With DFT (LDA), we obtain for an ultrathin sheet of GeSn2S3Se3 (No. 8) (2 layers) a cleavage energy of 0.30 J/m2.

With rVV10, we obtain for an ultrathin sheet of HfS2 (No. 194) (4 layers) a cleavage energy of 0.38 J/m2.

Calculations on a sheet of In2TeSe (R3m) (2 layers) with rev-vdW-DF2 yield a cleavage energy of 0.27 J/m2.

Calculations on an ultrathin sheet of 4H-SnSe2 (2 layers) with PBE+D3(BJ) yield a cleavage energy of 0.37 J/m2.

Calculations on an ultrathin sheet of orthorhombic GeS (4 layers) with rVV10 (remark: doubtful: the k-mesh, or the interpolation on it, may be too coarse) yield a cleavage energy of 0.52 J/m2.

Calculations on an ultrathin sheet of NbOBrI (No. 5) (2 layers) with MACE-MPA-0+D3(BJ) (machine-learned potential) yield a cleavage energy of 0.29 J/m2.

With PBE+D3(BJ), we obtain for an ultrathin sheet of α-SnO (2 layers) a cleavage energy of 0.57 J/m2.

Calculations on an ultrathin sheet of In2SeS (No. 160) (1 layer) with PET-OMAD-S+D3(BJ) (machine-learned potential) yield a cleavage energy of 0.49 J/m2.

Calculations on an ultrathin sheet of Mo2SeS3 (No. 8) (1 layer) with MACE-MPA-0+D3(BJ) (machine-learned potential) yield a cleavage energy of 0.56 J/m2.

Calculations on an ultrathin sheet of Bi3AsSe6 (No. 8) (2 layers) with PBE+D3(BJ) yield a cleavage energy of 0.40 J/m2.

With PBE+D3(BJ), we obtain for an ultrathin sheet of NbMoS3Se (No. 8) (2 layers) a cleavage energy of 0.62 J/m2.

Calculations on an ultrathin sheet of HfPtS2Se2 (No. 6) (1 layer) with optB88-vdW yield a cleavage energy of 0.44 J/m2.

With r²SCAN+D3(BJ)-ATM, we obtain for an ultrathin sheet of Sn2S3Se (No. 8) (1 layer) a cleavage energy of 0.23 J/m2.

With PBE+D3(BJ), we obtain for an ultrathin sheet of Sb4S3Se3 (No. 26) (1 layer) a cleavage energy of 0.62 J/m2.

Calculations on a sheet of Bi3SbTe6 (Cm) (2 layers) with PET-OMAD-S+D3(BJ) (machine-learned potential) yield a cleavage energy of 0.74 J/m2.

With PBE+D3(BJ), we obtain for a sheet of NbNBr (P3m1) (1 layer) a cleavage energy of 0.53 J/m2.

Calculations on an ultrathin sheet of stage-2 LiC12 (2 layers) with PET-MAD-S 1.6 (machine-learned potential) (remark: doubtful: it includes the strain energy of another functional's geometry) yield a cleavage energy of 0.23 J/m2.

Calculations on an ultrathin sheet of NiSBr (No. 59) (1 layer) with optB88-vdW yield a cleavage energy of 0.43 J/m2.

With PBE+D3(BJ), we obtain for an ultrathin sheet of HfVSe2Te2 (No. 6) (1 layer) a cleavage energy of 0.53 J/m2.

With PBE+D3(BJ), we obtain for a sheet of WMo3Se2Te6 (Pm) (1 layer) a cleavage energy of 0.57 J/m2.

Calculations on an ultrathin sheet of WMo2S3Se3 (No. 8) (1 layer) with PBE+D3(BJ) yield a cleavage energy of 0.53 J/m2.

With rVV10, we obtain for an ultrathin sheet of HfZrS3Te (No. 8) (5 layers) a cleavage energy of 0.37 J/m2.

Calculations on an ultrathin sheet of TlGa3Ge4Te4 (No. 8) (2 layers) with PBE+D3(BJ) (remark: doubtful) yield a cleavage energy of 0.40 J/m2.

Calculations on an ultrathin sheet of TiMoTe4 (No. 31) (2 layers) with r²SCAN+D3(BJ) yield a cleavage energy of 0.58 J/m2.